According to transition-state theory on RPBE//r2SCAN+rVV10, the reaction B2H6(g) → BH3* + BH3* (dissociative adsorption; the two halves go to neighbouring atoms of two dimers in one row) at whichever two nearby dimer atoms give the lowest path (bare Ge and bare Ge) on clean Ge(001)-(2×1) surface (2.56 nm² cell) (remark: r2SCAN+rVV10 missed its lab check on barriers) has a log₁₀ of the rate of crossing the barrier from the gas, per free site, in s⁻¹, at p = 1 Torr and T = 300 °C of -6.9, a log₁₀ of the rate of crossing the barrier from the gas, per free site, in s⁻¹, at p = 1 Torr and T = 400 °C of -5.4 and a log₁₀ of the rate of crossing the barrier from the gas, per free site, in s⁻¹, at p = 1 Torr and T = 500 °C of -4.3. According to transition-state theory on HSE06-D3(BJ)//r2SCAN+rVV10, the reaction O-ZrCl3* + H2O → O-ZrCl2(OH)* + HCl (co-reactant's ligand exchange; following O-H* + ZrCl4 → O-ZrCl3* + HCl; the grafted Zr is bonded to one O and two OH of the surface) on hydroxylated α-Al2O3(0001), with 15.3 bridging OH per nm² (1.37 nm² cell) (remark: r2SCAN+rVV10 missed its lab check on barriers; the products lie above the transition state) has a base-10 logarithm of the forward reaction rate (s⁻¹ per vacant site) for the gaseous reactant at 1 Torr and 100 °C of 3.1, a base-10 logarithm of the forward reaction rate (s⁻¹ per vacant site) for the gaseous reactant at 1 Torr and 200 °C of 3.2, a base-10 logarithm of the forward reaction rate (s⁻¹ per vacant site) for the gaseous reactant at 1 Torr and 300 °C of 3.2, a base-10 logarithm of the forward reaction rate (s⁻¹ per vacant site) for the gaseous reactant at 1 Torr and 400 °C of 3.3, a log10 k for the surface reaction of the adsorbed reactant (k in s⁻¹, 100 °C) of 4.2 and a log10 k for the surface reaction of the adsorbed reactant (k in s⁻¹, 200 °C) of 6.2. According to transition-state theory on RPBE//r2SCAN+rVV10, the etch step (*O)2SiF2 + CF3(g) → (*O)SiF2(CF3) + *O• (CF3• breaking the Si-O back bond, from the Si side; once the site has reacted with 1 HF) on α-cristobalite SiO2(101) with 4.9 F per nm² (1.63 nm² cell) (remark: r2SCAN+rVV10 missed its lab check on barriers; a lower path may exist; semilocal DFT tends to lower or remove radicals' barriers) has a base-10 logarithm of the reaction rate in s⁻¹ per unoccupied site, starting from the gaseous reactant at 1 Torr and 25 °C of -40.5, a base-10 logarithm of the reaction rate in s⁻¹ per unoccupied site, starting from the gaseous reactant at 1 Torr and 250 °C of -22.3 and a base-10 logarithm of the reaction rate in s⁻¹ per unoccupied site, starting from the gaseous reactant at 1 Torr and 600 °C of -12.4. At the transition-state theory on ωB97M-V//r2SCAN+rVV10 level, the reaction SiH4(g) + H* → SiH3* + H2(g) (exchange with a surface group; the molecule's H atom bonds to the surface group's H atom, and the rest of the molecule stays on the surface) at a surface P atom on H-capped In0.5Ga0.5P(001)-2×2 (one H on each dimer, 1.28 nm² cell) (remark: not checked against measurements; one random arrangement of the alloy) shows a log₁₀ of the rate of crossing the barrier from the gas, per free site, in s⁻¹, at p = 1 Torr and T = 400 °C of -7.1, a log₁₀ of the rate of crossing the barrier from the gas, per free site, in s⁻¹, at p = 1 Torr and T = 550 °C of -5.1, a log₁₀ of the rate of crossing the barrier from the gas, per free site, in s⁻¹, at p = 1 Torr and T = 700 °C of -3.7, a log10 k (s⁻¹) for barrier crossing from the adsorbed state, 400 °C of -0.7, a log10 k (s⁻¹) for barrier crossing from the adsorbed state, 550 °C of 1.6 and a log10 k (s⁻¹) for barrier crossing from the adsorbed state, 700 °C of 3.2. According to transition-state theory on RPBE//r2SCAN+rVV10, the reaction Ga-N-H* + SiH2I2 → Ga-N-SiH2I* + HI (next cycle's ligand exchange; following N-H* + GaMe3 → N-GaMe2* + CH4 and then N-GaMe2* + NH3 → N-GaMe(NH2)* + CH4 and then N-GaMe(NH2)* + NH3 → N-Ga(NH2)2* + CH4; the grafted Ga is bonded to one N and one NH2 of the surface) on β-Si3N4(0001) with 6.0 NH2 and 6.0 NH per nm² (1.50 nm² cell) (remark: r2SCAN+rVV10 missed its lab check on barriers; a higher saddle may lie on the way) has a base-10 logarithm of the forward reaction rate (s⁻¹ per vacant site) for the gaseous reactant at 1 Torr and 400 °C of -2.7, a log10 k for the surface reaction of the adsorbed reactant (k in s⁻¹, 100 °C) of 1.1, a log10 k for the surface reaction of the adsorbed reactant (k in s⁻¹, 200 °C) of 3.6, a log10 k for the surface reaction of the adsorbed reactant (k in s⁻¹, 300 °C) of 5.2 and a log10 k for the surface reaction of the adsorbed reactant (k in s⁻¹, 400 °C) of 6.4. At the transition-state theory on r2SCAN+rVV10 level, the etch step H2O2(g) → H2O (near the surface, with no covalent bond to it) + O (on the site's own Si and its neighbour Si), with the surface's Si-Si (the named bond) parted (the first reaction of H2O2 near the Si-Si chain bond of (*Si)(*SiH)Si(OH)2; once the site has reacted with 1 H2O) on H-covered Si(110) with one adatom bound to each topmost Si (1.25 nm² cell) (remark: this method missed its lab check on barriers; another bond may react more easily) shows a base-10 logarithm of the reaction rate in s⁻¹ per unoccupied site, starting from the gaseous reactant at 1 Torr and 25 °C of -0.1, a base-10 logarithm of the reaction rate in s⁻¹ per unoccupied site, starting from the gaseous reactant at 1 Torr and 250 °C of 0.6, a base-10 logarithm of the reaction rate in s⁻¹ per unoccupied site, starting from the gaseous reactant at 1 Torr and 600 °C of 1.2, a log₁₀ of the surface reaction rate constant k (s⁻¹) from the adsorbed state at 25 °C of 1.6, a log₁₀ of the surface reaction rate constant k (s⁻¹) from the adsorbed state at 250 °C of 6.3 and a log₁₀ of the surface reaction rate constant k (s⁻¹) from the adsorbed state at 600 °C of 8.8. At the transition-state theory on HSE06-D3(BJ)//r2SCAN+rVV10 level, the reaction GaCl3(g) + H* → GaCl2* + HCl(g) (exchange with a surface group; the two bonds swap partners) at a surface Sn atom next to Ge on H/Ge(001)-(2×1) (2.56 nm² cell) (remark: not checked against measurements) shows a log₁₀ of the rate of crossing the barrier from the gas, per free site, in s⁻¹, at p = 1 Torr and T = 300 °C of 1.1, a log₁₀ of the rate of crossing the barrier from the gas, per free site, in s⁻¹, at p = 1 Torr and T = 400 °C of 1.3, a log₁₀ of the rate of crossing the barrier from the gas, per free site, in s⁻¹, at p = 1 Torr and T = 500 °C of 1.4, a log10 k (s⁻¹) for barrier crossing from the adsorbed state, 300 °C of 3.8, a log10 k (s⁻¹) for barrier crossing from the adsorbed state, 400 °C of 5.2 and a log10 k (s⁻¹) for barrier crossing from the adsorbed state, 500 °C of 6.3. According to transition-state theory on r2SCAN+rVV10, the reaction NH2(g) + H* → NH3(g) (abstraction by a radical) at a surface C atom on H-covered 4H-SiC(000-1) (0.98 nm² cell) (remark: this method missed its lab check on barriers) has a base-10 logarithm of the forward reaction rate (s⁻¹ per vacant site) for the gaseous reactant at 1 Torr and 1100 °C of 4.7 and a base-10 logarithm of the forward reaction rate (s⁻¹ per vacant site) for the gaseous reactant at 1 Torr and 1350 °C of 4.8. At the transition-state theory on RPBE//r2SCAN+rVV10 level, the reaction H(g) + F* → HF(g) (abstraction by a radical) at a surface C atom on diamond (110) (H-terminated apart from the reacting site) (a neighbouring C bears H, 1.07 nm² cell) (remark: r2SCAN+rVV10 missed its lab check on barriers) shows a log₁₀ of the rate of crossing the barrier from the gas, per free site, in s⁻¹, at p = 1 Torr and T = 700 °C of 2.7, a log₁₀ of the rate of crossing the barrier from the gas, per free site, in s⁻¹, at p = 1 Torr and T = 900 °C of 3.2 and a log₁₀ of the rate of crossing the barrier from the gas, per free site, in s⁻¹, at p = 1 Torr and T = 1100 °C of 3.6. At the transition-state theory on ωB97M-V//r2SCAN+rVV10 level, the reaction H2S → SH* + H* (dissociative adsorption) on InAs(110) clean surface (1.57 nm² cell) (remark: r2SCAN+rVV10 missed its lab check on barriers) shows a log₁₀ of the rate of crossing the barrier from the gas, per free site, in s⁻¹, at p = 1 Torr and T = 100 °C of -1.6, a log₁₀ of the rate of crossing the barrier from the gas, per free site, in s⁻¹, at p = 1 Torr and T = 200 °C of -0.9, a log₁₀ of the rate of crossing the barrier from the gas, per free site, in s⁻¹, at p = 1 Torr and T = 300 °C of -0.4, a log₁₀ of the rate of crossing the barrier from the gas, per free site, in s⁻¹, at p = 1 Torr and T = 400 °C of 0.0, a log10 k (s⁻¹) for barrier crossing from the adsorbed state, 100 °C of -0.1 and a log10 k (s⁻¹) for barrier crossing from the adsorbed state, 200 °C of 2.5.